an extra Ir atom in phosphosilicate glass with one P to eight Si, charge 0, mean over cells / PBEsol on r2SCAN geometries (remark: not checked against measurements; the glass is a bond-switching model; a lower path may be missing) / diffusion barrier for 10 Å of travel starting at the global-minimum site 2.65 eV